Simulation summary

At the HSE06 level, RhCa$_2$ (Pnma, #62) shows a DOS near E$_F$ (about ±0.4 eV) of 0.402 states/eV per atom and a relative energy vs. the Fm$\bar{3}$m polymorph of -69.29 meV/atom.

At the HSE06 level, CrTa$_2$Si$_2$C$_5$ (P3m1, #156) (remark: doubtful) shows a DOS near E$_F$ (about ±0.4 eV) of 0.152 states/eV per atom, a spin polarization near the Fermi level of -4.16 % and a largest atomic spin magnetic moment of 2.416 μ_B.

At the HISS level, Sc$_2$La$_8$Sb$_2$SeS$_3$ (C2/m, #12) shows a DOS near E$_F$ (about ±0.4 eV) of 0.533 states/eV per atom.

At the SCAN+rVV10 level, Ir$_{21}$B$_6$Sn$_2$ (Fm$\bar{3}$m, #225) (at 10 GPa) shows a DOS near E$_F$ (about ±0.4 eV) of 0.571 states/eV per atom.

At the mTASK level, Ni$_5$PdCo$_6$ (Immm, #71) shows a DOS near E$_F$ (about ±0.4 eV) of 0.733 states/eV per atom, a spin polarization near the Fermi level of -69.01 % and a largest atomic spin magnetic moment of 2.130 μ_B.

At the v2-sregTM level, MoV$_2$CrN$_4$ (P$\bar{3}$m1, #164) (P$\bar{3}$m1 configuration, 9% heteroatomic pairs) shows a DOS near E$_F$ (about ±0.4 eV) of 0.474 states/eV per atom.

According to v2-sregTM, Ti$_2$ZrHfAs$_2$ (Cmcm, #63) has a DOS near E$_F$ (about ±0.4 eV) of 0.581 states/eV per atom.

According to LDA (VWN)+SOC, HgPbTe$_2$ (C2/m, #12) ((010) biaxial strain, ε = -2.4%) has a DOS near E$_F$ (about ±0.4 eV) of 0.391 states/eV per atom.

At the SCAN+rVV10 level, Co$_{12}$Mo$_2$WTi (P$\bar{6}$m2, #187) (remark: doubtful: a missing or small moment may come from starting with too little spin, or none) shows a DOS near E$_F$ (about ±0.4 eV) of 0.821 states/eV per atom.

At the PBEsol level, VNa$_2$S$_2$F (C2/m, #12) (sheared by +3.38% between the [010] and [100] axes) shows a DOS near E$_F$ (about ±0.4 eV) of 0.435 states/eV per atom, an energy relative to the unstrained structure of 2.098 meV/atom and a shear stress of 1.272 GPa.

At the HISS level, Ir$_3$Ru$_2$NiBa$_3$As$_6$ (F222, #22) ((100) biaxial strain, ε = +2.4%) shows a DOS near E$_F$ (about ±0.4 eV) of 0.449 states/eV per atom.

At the LDA level, HfZrFe4 (P-3m1) (on the lattice of HfTiFe4) shows a DOS near E$_F$ (about ±0.4 eV) of 1.187 states/eV per atom, a spin polarization near the Fermi level of -10.77 % and a largest atomic spin magnetic moment of 1.469 μ_B.